Simulation summary

the reaction CHOH* → HCO* + H* on Al-terminated RuAl(100) was studied in harmonic transition-state theory on RPBE//rev-vdW-DF2, where its log10(k1/s⁻¹), forward step, T = 200 °C equals 7.5, its log10(k1/s⁻¹), forward step, T = 300 °C equals 8.4, its log10(k1/s⁻¹), forward step, T = 400 °C equals 9.1 and its lg(k_rev/s⁻¹) at 300 °C, site-normalised, unit coverages equals -0.1.
Within harmonic transition-state theory on r2SCAN+rVV10//rev-vdW-DF2, the reaction cyclo[C(C)CHCHC(CC)CHCH]* → CHCHC(CC)CHCHCC* on Ru(0001) (remark: the same calculation in rev-vdW-DF2 missed its lab check on barriers) is found to have a log10(k1/s⁻¹), forward step, T = 200 °C of 0.8, a log10(k1/s⁻¹), forward step, T = 300 °C of 3.0, a log10(k1/s⁻¹), forward step, T = 400 °C of 4.6 and a base-10 logarithm of the reverse reaction rate constant in s⁻¹ at 300 °C of 6.4.
Within harmonic transition-state theory on RPBE//rev-vdW-DF2, the reaction N(CH3)2* + H2O* → HN(CH3)2* + OH* on Mo(321) is found to have a 200 °C forward rate constant per site at unit coverages, log10(k/s⁻¹) of 5.8, a 300 °C forward rate constant per site at unit coverages, log10(k/s⁻¹) of 6.8, a 400 °C forward rate constant per site at unit coverages, log10(k/s⁻¹) of 7.6 and a lg(k_rev/s⁻¹) at 300 °C, site-normalised, unit coverages of 2.6.
Within harmonic transition-state theory on rev-vdW-DF2, the elementary step Al(C2H5)I* + * → Al(C2H5)* + I* on θ-CuAl2(001) with Al termination (remark: this method missed its lab check on barriers; the saddle has no imaginary mode on a rigid slab) is found to have a log10(k1/s⁻¹), forward step, T = 200 °C of 9.7, a log10(k1/s⁻¹), forward step, T = 300 °C of 10.2, a log10(k1/s⁻¹), forward step, T = 400 °C of 10.6 and a lg(k_rev/s⁻¹) at 300 °C, site-normalised, unit coverages of 11.0.
dissociation of adsorbed CH3N into CH2N* and H* on Al-terminated Al3Ta(110) was studied in harmonic transition-state theory on RPBE//rev-vdW-DF2, where its log10(k1/s⁻¹), forward step, T = 200 °C equals 2.2, its log10(k1/s⁻¹), forward step, T = 300 °C equals 4.1, its log10(k1/s⁻¹), forward step, T = 400 °C equals 5.5 and its lg(k_rev/s⁻¹) at 300 °C, site-normalised, unit coverages equals 13.1.
the reaction Ni(CH3CH(CH2)CH3)(tmeda)Cl* → Ni(CH3C(CH2)CH3)(tmeda)Cl* + H* on Al/Ni-terminated NiAl(110) (tmeda: tetramethylethylenediamine) was studied in harmonic transition-state theory on optB88-vdW//rev-vdW-DF2 (remark: the same calculation in rev-vdW-DF2 missed its lab check on barriers), where its log10(k1/s⁻¹), forward step, T = 200 °C equals 1.2, its log10(k1/s⁻¹), forward step, T = 300 °C equals 3.3, its log10(k1/s⁻¹), forward step, T = 400 °C equals 4.9 and its lg(k_rev/s⁻¹) at 300 °C, site-normalised, unit coverages equals 3.6.
Within harmonic transition-state theory on optB88-vdW//rev-vdW-DF2, the reaction Rh(C2H4)2(Cp)* + O* → Rh(cyclo[CCHCHCHCH])(C2H4)2* + OH* on Rh(111) precovered with 10.2 O per nm² (1.57 nm² cell) (remark: the same calculation in rev-vdW-DF2 missed its lab check on clean surfaces' barriers; includes a transfer of charge that depends on the cell, and is probably overstated; may be too fast, as any rise to the separated fragments isn't counted) is found to have a 200 °C forward rate constant per site at unit coverages, log10(k/s⁻¹) of 1.1, a 300 °C forward rate constant per site at unit coverages, log10(k/s⁻¹) of 3.1 and a 400 °C forward rate constant per site at unit coverages, log10(k/s⁻¹) of 4.6.
Within harmonic transition-state theory on rev-vdW-DF2, the reaction CH3C(O)O* → CH3CO* + O* on Ir(211) (remark: this method missed its lab check on barriers) is found to have a log10(k1/s⁻¹), forward step, T = 200 °C of -1.2, a log10(k1/s⁻¹), forward step, T = 300 °C of 1.1, a log10(k1/s⁻¹), forward step, T = 400 °C of 2.7 and a lg(k_rev/s⁻¹) at 300 °C, site-normalised, unit coverages of 0.1.
the elementary step CH3CNCH2* → CH3CNCH* + H* on the Ni-terminated (100) surface of δ-Ni2Si (axes b < a < c) was studied in harmonic transition-state theory on r2SCAN+rVV10//rev-vdW-DF2 (remark: the same calculation in rev-vdW-DF2 missed its lab check on barriers), where its log10(k1/s⁻¹), forward step, T = 200 °C equals 5.1, its log10(k1/s⁻¹), forward step, T = 300 °C equals 6.5, its log10(k1/s⁻¹), forward step, T = 400 °C equals 7.5 and its lg(k_rev/s⁻¹) at 300 °C, site-normalised, unit coverages equals 9.5.
Within harmonic transition-state theory on RPBE//rev-vdW-DF2, COOH* → CO2* + H* on the Si-terminated (10-11) surface of hexagonal MoSi2 (remark: the surface itself rearranges) is found to have a log10(k1/s⁻¹), forward step, T = 200 °C of 5.6, a log10(k1/s⁻¹), forward step, T = 300 °C of 6.9 and a log10(k1/s⁻¹), forward step, T = 400 °C of 7.8.
Within harmonic transition-state theory on optB88-vdW//rev-vdW-DF2, the reaction SiCH3* + H* → CH4* + Si* on Si-terminated C49-TiSi2(021) (axes a < c < b) (remark: the same calculation in rev-vdW-DF2 missed its lab check on barriers) is found to have a 200 °C forward rate constant per site at unit coverages, log10(k/s⁻¹) of -9.0, a 300 °C forward rate constant per site at unit coverages, log10(k/s⁻¹) of -5.1, a 400 °C forward rate constant per site at unit coverages, log10(k/s⁻¹) of -2.3 and a lg(k_rev/s⁻¹) at 300 °C, site-normalised, unit coverages of -3.4.
the reaction SiOC(CH3)(CHC(CH3)(O))* → acac* + Si* on Si-terminated CoSi2(111) (acac: acetylacetonate) was studied in harmonic transition-state theory on r2SCAN+rVV10//rev-vdW-DF2 (remark: the same calculation in rev-vdW-DF2 missed its lab check on barriers), where its log10(k1/s⁻¹), forward step, T = 200 °C equals 0.2, its log10(k1/s⁻¹), forward step, T = 300 °C equals 2.5, its log10(k1/s⁻¹), forward step, T = 400 °C equals 4.2 and its lg(k_rev/s⁻¹) at 300 °C, site-normalised, unit coverages equals 4.5.
the reaction WOF4* + SiH3* → WOF3* + SiH3F* on Si-terminated tetragonal WSi2(112) was studied in harmonic transition-state theory on RPBE//rev-vdW-DF2 (remark: the path may rise further; only an estimate, as no saddle converged), where its 200 °C forward rate constant per site at unit coverages, log10(k/s⁻¹) equals 4.3, its 300 °C forward rate constant per site at unit coverages, log10(k/s⁻¹) equals 5.4, its 400 °C forward rate constant per site at unit coverages, log10(k/s⁻¹) equals 6.2 and its lg(k_rev/s⁻¹) at 300 °C, site-normalised, unit coverages equals 0.6.
the reaction Mo(N(CH3)2)3(NH2)* → Mo(N(CH3)2)3* + NH2* on Mo/N-terminated β-Mo2N(001) was studied in harmonic transition-state theory on rev-vdW-DF2 (remark: this method missed its lab check on barriers), where its log10(k1/s⁻¹), forward step, T = 200 °C equals 8.4, its log10(k1/s⁻¹), forward step, T = 300 °C equals 9.3, its log10(k1/s⁻¹), forward step, T = 400 °C equals 10.0 and its lg(k_rev/s⁻¹) at 300 °C, site-normalised, unit coverages equals 5.8.
the reaction C2H5* → C2H4* + H* on Si-terminated PtSi(011) (axes b < a < c) was studied in harmonic transition-state theory on RPBE//rev-vdW-DF2, where its log10(k1/s⁻¹), forward step, T = 200 °C equals -2.0, its log10(k1/s⁻¹), forward step, T = 300 °C equals 0.6, its log10(k1/s⁻¹), forward step, T = 400 °C equals 2.5 and its lg(k_rev/s⁻¹) at 300 °C, site-normalised, unit coverages equals -0.3.
Within harmonic transition-state theory on RPBE//rev-vdW-DF2, the reaction cyclo[CH(SiH2)CHCHCHCH]* → cyclo[CH(SiH)CHCHCHCH]* + H* on Si-terminated ZrSi2(021) (axes c < a < b) is found to have a log10(k1/s⁻¹), forward step, T = 200 °C of 8.0, a log10(k1/s⁻¹), forward step, T = 300 °C of 8.9, a log10(k1/s⁻¹), forward step, T = 400 °C of 9.5 and a lg(k_rev/s⁻¹) at 300 °C, site-normalised, unit coverages of 6.5.